clean wurtzite ZnO(10-10), C atom (in C9H17N2Zr; bonded to H, 2 C and Zr; one of 5 alike) of the adsorbed product of the step ZrCp(NMe2)3 → Zr(C5H5)(NMe2)2* + NMe2*, adsorbed at an areal density of 0.75/nm² by HSE06 ΔSCF on r2SCAN+rVV10 geometries (remark: its lab check passed, but had no case like this; the product may have lower forms) -> core-level C 1s binding energy (from the vacuum level of the adsorbate-free surface, calibrated to one measured line) 290.60 eV
amorphous In-Ga-Zn-O (In:Ga:Zn = 3:1:1), O atom (bonded to 2 In, 1 Ga and 1 Zn; 2.73 Å from the defect) at an O vacancy (charge +2; the missing O was bonded to 3 In; nearest metals In at 2.4 Å, In at 2.5 Å, In at 3.0 Å, Zn at 3.1 Å and In at 3.2 Å) by HSE06 on r2SCAN geometries (remark: such values missed their lab check; a learned potential made the glass) -> quadrupole coupling C_Q of ¹⁷O 2.72 MHz
In on the P sublattice near the interface of an In0.5Ga0.5As film pseudomorphic to InP(001), 5.2-Å depth into InP relative to interface 1, bonded to 4 In atoms by HISS (remark: one site in one model; the same calculation in HSE06 missed its lab check) -> effective correlation energy U (charge 0) 0.35 eV, effective correlation energy U (charge -1) 0.42 eV
wurtzite aluminium nitride (P6_3mc), substitutional Zr on the Al site next to substitutional C on the N site (Zr_Al–C_N), net charge -1, electron spin 1/2, roughly Cs local symmetry by PBEsol on HSE06 geometries -> net spin on all the Al atoms 0.32 electrons, net spin on all the C atoms 0.03 electrons, net spin on all the N atoms 0.28 electrons, net spin on all the Zr atoms 0.37 electrons
amorphous In-Ga-Zn-O (In:Ga:Zn = 4:2:3), O atom (of those within 4 Å) whose 1s level changes most at an O vacancy (charge +2) by r2SCAN ΔSCF (remark: not checked against measurements; a learned potential made the glass; some sites aren't minima in HSE06; some sites include a lasting rearrangement of the glass) -> scatter (1σ) of the core-level O 1s binding-energy shift (over 24 sites) 0.56 eV
amorphous gallium-zinc oxide (1:2 Ga:Zn), O atom (bonded to 2 Ga and 1 Zn at 1.86 to 1.96 Å) (the lower in coupling of 2 such), quenched sample no. 5, free of defects by LAK on r2SCAN geometries (remark: such values missed their lab check; a learned potential made the glass) -> quadrupole coupling C_Q of ¹⁷O 4.49 MHz
TaN(100) (cubic, clean, distorted), Si atom (bonded to 2 H and 2 I, and to N of the surface) of intact adsorbed SiH2I2, adsorbed at an areal density of 0.65/nm² by PBEsol ΔSCF on r2SCAN+rVV10 geometries (remark: its lab check passed, but had no case like this; the thin slab distorts; the surface is metastable, as it has a lower form; the slab is probably too thin, so it may be 0.4 eV off; at best metastable, as a reacted form is lower) -> core-level Si 2p3/2 binding energy (from the Fermi level, calibrated to one measured line) 101.67 eV
amorphous In-Ga-Zn-O (In:Ga:Zn = 2:1:2), O atom (bonded to 2 In and 1 Zn; 3.57 Å from the defect) at interstitial H (charge -1; as a hydroxyl; nearest metals Zn at 2.6 Å, In at 2.6 Å, In at 2.9 Å, In at 2.9 Å and In at 3.0 Å) by r2SCAN (remark: such values missed their lab check; a learned potential made the glass; it may ionize in a larger cell; metals trap two of the electrons, and in HSE06 such forms are almost never as stable as charge +1) -> quadrupole coupling C_Q of ¹⁷O 4.41 MHz, field-gradient asymmetry η 0.45
TiN (Fm-3m), Ga migration by the interstitial mechanism by optB86b-vdW on r2SCAN geometries (remark: not checked against measurements) -> migration barrier (in all three dimensions) 1.33 eV, solution energy at the highest saddle (against bulk Ga) 11.65 eV
the second transition state in the aqueous cleavage of the Si-Si bond of SiH(OSiH3)(SiH3)-SiH3 (a cluster model of silicon's native oxide) by water (helped by NH3), 3 further explicit waters, etchant at 1 mol/L, associative path; at this point: Si-Si breaks by B3LYP-D4/C-PCM -> Si-Si distance (bond to the leaving group) 2.963 Å, magnitude of the imaginary frequency 81 cm-1
platinum monosilicide (PtSi) (Pnma), isostructural with MnP, axes chosen so that b < a < c, pulled parallel to [001], only the axial stress nonzero by r2SCAN (remark: in r2SCAN the structure is unstable, or nearly so, even before it's strained) -> distance between the Pt-Pt neighbours that the load stretches most (at 11.2% tensile strain) 3.159 Å, distance between the Pt-Pt neighbours that the load stretches most (at 12.5% tensile strain) 3.209 Å, distance between the Pt-Pt neighbours that the load stretches most (at 13.1% tensile strain) 3.245 Å
pseudomorphic Al0.25Ga0.75N layer on a GaN(0001) substrate, Ga atom (bonded to 3 N at 1.93 Å; 2.0 Å from the defect's centre; 6.2 Å into the GaN from the interface at the Ga face (0001) of GaN) at an N vacancy (charge +1; 6.2 Å into the GaN from the interface at the N face (000-1) of GaN) in a stack by PBEsol ΔSCF on HSE06 geometries (remark: atoms' shifts narrowly missed their lab check; one small model of the interface; the alloy is an ordered stand-in) -> core-level Ga 2p binding-energy shift (relative to the same atom without the defect) 0.52 eV, initial-state part of the Ga 2p shift (relative to the same atom without the defect) 0.90 eV, final-state (screening) part of the Ga 2p shift (relative to the same atom without the defect) -0.38 eV
gas-phase ligand exchange Mo((CH3)3CN)2(N(CH3)2)2 + AlH3 → MoH((CH3)3CN)2(N(CH3)2) + AlH2(N(CH3)2) by r2SCAN-D4//ωB97X-D3(BJ) (ωB97X-V for some structures) (remark: not checked against measurements) -> transition-state enthalpy at 298 K (relative to the separated reactants, singlet path, step 2 of 2) -113.6 kJ/mol
O vacancy near the interface between amorphous SiO2 and monolayer MoS2, SiO2 on top, 4.5 Å into the amorphous SiO2 from interface 1, total charge 0, reaction: Si-Si + a free H atom → Si• + H-Si, or a bridge of H by HSE06+D3(BJ) (remark: one path at one site in one model; may include a change elsewhere in the stack; the start is hardly a minimum; not checked against measurements) -> energy of the initial state relative to the neutral site alone and a free H atom 0.04 eV
zircon (ZrSiO4), substitutional F on the O site next to substitutional Al on the Si site (F_O–Al_Si), charge -1, spin 1/2, about Cs symmetry, nucleus: O with 1 Si at 1.61 Å and 2 Zr at 2.16 to 2.19 Å, 2.16 Å from the atom with the most spin by HSE06 -> isotropic ¹⁷O hyperfine coupling a 6.76 MHz, axial ¹⁷O hyperfine coupling b (A∥ = a + 2b) -2.20 MHz, net spin on the atom (in its Voronoi cell) 0.045 electrons, net s spin on the atom (in its PAW sphere) -0.001 electrons, net p spin on the atom (in its PAW sphere) 0.003 electrons
hafnium dioxide (HfO2) (Pca2_1), substitutional N on the O site (N_O), charge +3, at a 3-fold site of O, C1 symmetry, local vibrational mode: the highest of 2, mainly a stretch of O-N by PBEsol at r2SCAN's lattice (remark: its lab check passed, but had no case like this) -> harmonic wavenumber 929 cm-1
gaseous Cu(thd)2⁺, triplet, cation of: bis(2,2,6,6-tetramethyl-3,5-heptanedionato)copper by ωB97X-D3(BJ) (remark: a ground state's spin is unsure) -> zero-point energy 15.457 eV
Sn-O bond breaking by H2SO4(aq) in SnO2 modeled as a Sn(OH)3-OSn(OH)3 cluster, via initial addition of the incoming ligand to the metal, 1 M etchant as a preformed complex, 3 added explicit waters by PBE0-D3(BJ)/SMD//B3LYP-D4 (remark: this method missed its lab check; includes the metal's uptake of water; the metal may hold too few waters; forms with a further bridge, which can be much lower, were left out) -> Gibbs energy of the first transition state relative to the separated reactants (Sn-O forms, 25 °C) -76.3 kJ/mol, Gibbs energy of the product complex relative to the separated reactants (25 °C) -90.7 kJ/mol
amorphous In-Ga-Zn-O (In:Ga:Zn = 1:3:6), In atom (bonded to 6 O; 3.71 Å from the defect) at interstitial H (charge +1; as a hydroxyl; nearest metals Zn at 2.4 Å, Zn at 2.4 Å, Zn at 2.5 Å, Ga at 2.6 Å and Zn at 2.6 Å) by r2SCAN (remark: such values missed their lab check, which had only other elements; a learned potential made the glass) -> quadrupole coupling C_Q of ¹¹⁵In -292 MHz, field-gradient asymmetry η 0.39
outward S diffusion at the (100) surface of ferromagnetic Ni, S at 1.8 atoms/nm², initial state the most stable site 2.15–4.3 Å beneath the surface, final state the most stable surface site by rev-vdW-DF2 (remark: not checked against measurements; a host atom moved far off its site; the saddle leads to a state with a displaced host atom) -> overall barrier (without zero-point energy) 0.01 eV
Ag at the coincidence interface of Cu(111) with O-terminated α-Al2O3(0001), most stable site, one solute atom per 0.72 nm², matched at 13:4 surface cells, rotated by 13.9°, Al2O3 strained by -4.2% and -4.2% by r2SCAN (remark: an idealized interface, with no sites tried inside the Al2O3; the host has moments that may be an artifact) -> shortest Ag-Cu distance from the solute 2.42 Å, Bader charge of the Ag solute -0.13 e, Voronoi volume of the Ag solute 12.9 Å³
amorphous In-Ga-Zn-O (In:Ga:Zn = 1:4:1), O atom (bonded to 1 In, 1 Ga and 1 Zn; 3.86 Å from the defect) at interstitial H (charge -1; as a hydroxyl; nearest metals Ga at 2.5 Å, In at 2.7 Å, In at 2.8 Å, In at 3.2 Å and Ga at 3.2 Å) by LAK on r2SCAN geometries (remark: such values missed their lab check; a learned potential made the glass; metals trap two of the electrons, and in HSE06 such forms are almost never as stable as charge +1) -> quadrupole coupling C_Q of ¹⁷O 4.72 MHz
reaction Rh(acac)(cod)* → Rh(cod)* + acac* on Rh(111) precovered with 15.9 Zn per nm², 1.57 nm² cell, acac: acetylacetonate, cod: 1,5-cyclooctadiene by harmonic transition-state theory on RPBE//rev-vdW-DF2 (remark: may be too fast, as any rise to the separated fragments isn't counted) -> log10 of the reaction probability per collision from the gas (300 °C) -18.8
bare (010) surface of NiSi (space group Pnma, b < a and b < c), O atom (bonded to C; O-C 1.19 Å; one of 2 alike) of intact adsorbed dicobalt hexacarbonyl tert-butylacetylene, adsorbed at an areal density of 0.44/nm² by r2SCAN on r2SCAN+rVV10 geometries (remark: the thin slab distorts; the surface is metastable, as it has a lower form; partly dissociated, with a bond stretched by over 18%; a bond of the surface opens) -> Bader charge of O (ground state) -1.13 e, Bader charge of O (with the core hole, counting its charge) -0.74 e, adsorbate's gain of Bader electrons with the core hole (which overstates the charge transfer) 0.85, range of the initial-state O 1s shifts over the like atoms (highest less lowest) 0.39 eV